Pb3Sn2Se2Te3(100) slab [C2/m, monoclinic], 6.4 Å thick film / GGA-PBEsol / electron affinity: 4.24 eV